Simulation summary

3C-silicon carbide in No. 216, copper on the carbon site, neutral charge state, spin magnetic moment 3 μB / HSE06 hybrid DFT (remark: its small supercell probably lowers the symmetry; from a small supercell, whose images affect the defect strongly) / distance between Cu and its 4 nearest Si neighbours: 2.12 angstrom / radial force constant kr between Cu and each of its 4 nearest Si neighbours: 12.5 eV/Å²